Computed values

| Formula | Symmetry | observed | Functional | Result |
|---|---|---|---|---|
| 3R-molybdenum(IV) sulfide | - | MoS2 (P63/mmc): thermal conductivity = 52 W/(m K) (298 K, few-layer) | Boltzmann equation in r²SCAN+rVV10 | coherence fraction κC/(κP + κC) at 300 K from r2SCAN BTE calculations 0.00 %; ratio of κL in the most conductive direction to that in the least conductive at 300 K (Boltzmann transport, r²SCAN) 31.80; r2SCAN BTE phonon thermal conductivity κph in the direction of poorest heat conduction at 300 K 3.15 W/mK; mean phonon Γ/ω at 300 K (r2SCAN BTE) 0.20 %; average lattice thermal conductivity at 300 K (r2SCAN+rVV10) 67.9 W/mK |
| IrPTe | Pbca | - | Boltzmann equation in r²SCAN | coherence fraction κC/(κP + κC) at 300 K from r2SCAN BTE calculations 0.00 %; ratio of κL in the most conductive direction to that in the least conductive at 300 K (Boltzmann transport, r²SCAN) 1.75; r2SCAN BTE phonon thermal conductivity κph in the direction of poorest heat conduction at 300 K 16.97 W/mK; mean phonon Γ/ω at 300 K (r2SCAN BTE) 0.20 %; average lattice thermal conductivity at 300 K (r2SCAN) 24.7 W/mK |
| RhSnSbO6 | Cmmm | - | Boltzmann equation in r²SCAN | coherence fraction κC/(κP + κC) at 300 K from r2SCAN BTE calculations 1.33 %; ratio of κL in the most conductive direction to that in the least conductive at 300 K (Boltzmann transport, r²SCAN) 1.60; lattice thermal conductivity along the least conductive direction at 300 K (r2SCAN) 27.1 W/mK; mean phonon Γ/ω at 300 K (r2SCAN BTE) 0.58 %; average κL at 300 K (BTE, r2SCAN) 34.70 W/mK |
| ZnAlBS4 | I-4 | - | Boltzmann equation in r²SCAN | coherence fraction κC/(κP + κC) at 300 K from r2SCAN BTE calculations 0.63 %; ratio of κL in the most conductive direction to that in the least conductive at 300 K (Boltzmann transport, r²SCAN) 1.23; r2SCAN BTE phonon thermal conductivity κph in the direction of poorest heat conduction at 300 K 13.29 W/mK; mean phonon Γ/ω at 300 K (r2SCAN BTE) 1.03 %; average κL at 300 K (BTE, r2SCAN) 14.32 W/mK; direction-averaged κL (r2SCAN, 300 K, 20 nm grains) 2.5 W/mK |
| chalcopyrite CuBSe2 | - | - | Boltzmann equation in r²SCAN | coherence fraction κC/(κP + κC) at 300 K from r2SCAN BTE calculations 2.64 %; ratio of κL in the most conductive direction to that in the least conductive at 300 K (Boltzmann transport, r²SCAN) 1.15; r2SCAN BTE phonon thermal conductivity κph in the direction of poorest heat conduction at 300 K 6.92 W/mK; mean phonon Γ/ω at 300 K (r2SCAN BTE) 1.38 %; average lattice thermal conductivity at 300 K (r2SCAN) 7.3 W/mK |
| Cd4Te3S | Pmm2 | - | Boltzmann equation in r²SCAN+rVV10 | coherence fraction κC/(κP + κC) at 300 K from r2SCAN BTE calculations 2.65 %; ratio of κL in the most conductive direction to that in the least conductive at 300 K (Boltzmann transport, r²SCAN) 1.20; r2SCAN BTE phonon thermal conductivity κph in the direction of poorest heat conduction at 300 K 3.03 W/mK; mean phonon Γ/ω at 300 K (r2SCAN BTE) 2.61 %; average κL at 300 K (BTE, r2SCAN) 3.24 W/mK |
| CsRbCdSnTe4 | P-42c | - | Boltzmann equation in r²SCAN+rVV10 | coherence fraction κC/(κP + κC) at 300 K from r2SCAN BTE calculations 10.49 %; ratio of κL in the most conductive direction to that in the least conductive at 300 K (Boltzmann transport, r²SCAN) 1.85; r2SCAN BTE phonon thermal conductivity κph in the direction of poorest heat conduction at 300 K 0.69 W/mK; mean phonon Γ/ω at 300 K (r2SCAN BTE) 2.44 %; average lattice thermal conductivity at 300 K (r2SCAN+rVV10) 0.89 W/mK |
| BaCuScS3 | Cmcm | - | Boltzmann equation in r²SCAN | coherence fraction κC/(κP + κC) at 300 K from r2SCAN BTE calculations 5.81 %; ratio of κL in the most conductive direction to that in the least conductive at 300 K (Boltzmann transport, r²SCAN) 1.82; r2SCAN BTE phonon thermal conductivity κph in the direction of poorest heat conduction at 300 K 2.37 W/mK; mean phonon Γ/ω at 300 K (r2SCAN BTE) 2.18 %; average κL at 300 K (BTE, r2SCAN) 3.15 W/mK |
| WO2 | Pbcn | - | Boltzmann equation in r²SCAN | coherence fraction κC/(κP + κC) at 300 K from r2SCAN BTE calculations 1.08 %; mean phonon Γ/ω at 300 K (r2SCAN BTE) 0.85 % |
| Na2LiTaNb2O6 | Cmcm | - | Boltzmann equation in r²SCAN | coherence fraction κC/(κP + κC) at 300 K from r2SCAN BTE calculations 4.16 %; mean phonon Γ/ω (r2SCAN, 300 K) 1.3 %; average κL at 300 K (BTE, r2SCAN) 12.67 W/mK |
| β-indium(II) selenide | - | InSe (γ, R3m): thermal conductivity = 0.76 W/(m K) (along c) | Boltzmann equation in r²SCAN+rVV10 | coherence fraction κC/(κP + κC) at 300 K from r2SCAN BTE calculations 0.00 %; ratio of κL in the most conductive direction to that in the least conductive at 300 K (Boltzmann transport, r²SCAN) 7.19; r2SCAN BTE phonon thermal conductivity κph in the direction of poorest heat conduction at 300 K 1.68 W/mK; mean phonon Γ/ω at 300 K (r2SCAN BTE) 0.90 %; average κL at 300 K (BTE, r2SCAN) 8.63 W/mK; orientationally averaged lattice contribution to the thermal conductivity for a crystallite size of 20 nm at 300 K (vdW-corrected r2SCAN) 2.02 W/mK |
| Ag2CdSiTe3S | Cm | - | Boltzmann equation in r²SCAN+rVV10 | coherence fraction κC/(κP + κC) at 300 K from r2SCAN BTE calculations 18.22 %; ratio of κL in the most conductive direction to that in the least conductive at 300 K (Boltzmann transport, r²SCAN) 1.33; r2SCAN BTE phonon thermal conductivity κph in the direction of poorest heat conduction at 300 K 0.49 W/mK; mean phonon Γ/ω at 300 K (r2SCAN BTE) 5.98 %; average κL at 300 K (BTE, r2SCAN) 0.57 W/mK |
| lithium beryllium silicate | P21/c | - | Boltzmann equation in r²SCAN | coherence fraction κC/(κP + κC) at 300 K from r2SCAN BTE calculations 6.25 %; ratio of κL in the most conductive direction to that in the least conductive at 300 K (Boltzmann transport, r²SCAN) 1.11; r2SCAN BTE phonon thermal conductivity κph in the direction of poorest heat conduction at 300 K 12.41 W/mK; mean phonon Γ/ω at 300 K (r2SCAN BTE) 1.86 %; average lattice thermal conductivity at 300 K (r2SCAN) 13.0 W/mK |
| Lu2MoO6 | C2/c | - | Boltzmann equation in r²SCAN | coherence fraction κC/(κP + κC) at 300 K from r2SCAN BTE calculations 21.45 %; κL,max/κL,min (r2SCAN, 300 K) 1.4; lattice thermal conductivity along the least conductive direction at 300 K (r2SCAN) 2.21 W/mK; mean phonon Γ/ω (r2SCAN, 300 K) 2.6 %; average κL at 300 K (BTE, r2SCAN) 2.60 W/mK |
| TaON | C2/m | - | Boltzmann equation in r²SCAN | coherence fraction κC/(κP + κC) at 300 K from r2SCAN BTE calculations 4.31 %; ratio of κL in the most conductive direction to that in the least conductive at 300 K (Boltzmann transport, r²SCAN) 1.84; r2SCAN BTE phonon thermal conductivity κph in the direction of poorest heat conduction at 300 K 6.68 W/mK; mean phonon Γ/ω (r2SCAN, 300 K) 1.9 %; average κL at 300 K (BTE, r2SCAN) 8.63 W/mK |
| NaSrLaZn3O6 | Pna21 | - | Boltzmann equation in r²SCAN | coherence fraction κC/(κP + κC) at 300 K from r2SCAN BTE calculations 27.63 %; ratio of κL in the most conductive direction to that in the least conductive at 300 K (Boltzmann transport, r²SCAN) 1.32; r2SCAN BTE phonon thermal conductivity κph in the direction of poorest heat conduction at 300 K 1.91 W/mK; mean phonon Γ/ω (r2SCAN, 300 K) 4.3 %; average lattice thermal conductivity at 300 K (r2SCAN) 2.19 W/mK |
| W2SeS3 | P63/mmc | - | Boltzmann equation in r²SCAN+D4 | coherence fraction κC/(κP + κC) at 300 K from r2SCAN BTE calculations 1.00 %; average κL at 300 K (BTE, r2SCAN) 51.19 W/mK; r2SCAN+vdW average phonon linewidth-to-frequency ratio at 300 K 0.2 %; r2SCAN BTE phonon thermal conductivity κph in the direction of poorest heat conduction at 300 K 2.45 W/mK; κ_lat anisotropy (most conductive over least conductive direction) at T = 300 K in r2SCAN with a dispersion correction 30.9 |
| magnesium cobaltite | P4122 | - | Boltzmann equation in r²SCAN | coherence fraction κC/(κP + κC) at 300 K from r2SCAN BTE calculations 1.70 %; mean phonon Γ/ω at 300 K (r2SCAN BTE) 0.58 % |
| BaZn2O3 | Immm | - | Boltzmann equation in r²SCAN | coherence fraction κC/(κP + κC) at 300 K from r2SCAN BTE calculations 9.83 %; κL,max/κL,min (r2SCAN, 300 K) 1.1; lattice thermal conductivity along the least conductive direction at 300 K (r2SCAN) 3.94 W/mK; mean phonon Γ/ω (r2SCAN, 300 K) 4.8 %; average κL at 300 K (BTE, r2SCAN) 4.09 W/mK |
| gallium(III) nitride | P42/mnm | GaN (P63mc): thermal conductivity = 2.4 W/(cm K) | Boltzmann equation in r²SCAN | coherence fraction κC/(κP + κC) at 300 K from r2SCAN BTE calculations 0.00 %; ratio of κL in the most conductive direction to that in the least conductive at 300 K (Boltzmann transport, r²SCAN) 1.34; r2SCAN BTE phonon thermal conductivity κph in the direction of poorest heat conduction at 300 K 135.89 W/mK; mean phonon Γ/ω at 300 K (r2SCAN BTE) 0.50 %; average lattice thermal conductivity at 300 K (r2SCAN) 151.5 W/mK |
| antifluorite dimagnesium germanide | Fm-3m | thermal conductivity = 0.0628 W/(cm K) | Boltzmann equation in r²SCAN | coherence fraction κC/(κP + κC) at 300 K from r2SCAN BTE calculations 2.10 %; ratio of κL in the most conductive direction to that in the least conductive at 300 K (Boltzmann transport, r²SCAN) 1.00; r2SCAN BTE phonon thermal conductivity κph in the direction of poorest heat conduction at 300 K 10.11 W/mK; mean phonon Γ/ω at 300 K (r2SCAN BTE) 1.14 %; average lattice thermal conductivity at 300 K (r2SCAN) 10.11 W/mK |
| Ni2W(CN)8 | I4/mcm | - | Boltzmann equation in r²SCAN | coherence fraction κC/(κP + κC) at 300 K from r2SCAN BTE calculations 16.43 %; ratio of κL in the most conductive direction to that in the least conductive at 300 K (Boltzmann transport, r²SCAN) 1.37; r2SCAN BTE phonon thermal conductivity κph in the direction of poorest heat conduction at 300 K 2.28 W/mK; mean phonon Γ/ω at 300 K (r2SCAN BTE) 2.71 %; average lattice thermal conductivity at 300 K (r2SCAN) 2.6 W/mK |
| BeGaBO4 | R-3 | - | Boltzmann equation in r²SCAN | coherence fraction κC/(κP + κC) at 300 K from r2SCAN BTE calculations 4.19 %; ratio of κL in the most conductive direction to that in the least conductive at 300 K (Boltzmann transport, r²SCAN) 1.48; r2SCAN BTE phonon thermal conductivity κph in the direction of poorest heat conduction at 300 K 11.81 W/mK; mean phonon Γ/ω at 300 K (r2SCAN BTE) 0.71 %; average κL at 300 K (BTE, r2SCAN) 13.72 W/mK |
| Zn3BeSe4 | P-43m | - | Boltzmann equation in r²SCAN | coherence fraction κC/(κP + κC) at 300 K from r2SCAN BTE calculations 0.95 %; ratio of κL in the most conductive direction to that in the least conductive at 300 K (Boltzmann transport, r²SCAN) 1.00; lattice thermal conductivity along the least conductive direction at 300 K (r2SCAN) 16.0 W/mK; mean phonon Γ/ω at 300 K (r2SCAN BTE) 0.67 %; average κL at 300 K (BTE, r2SCAN) 15.97 W/mK |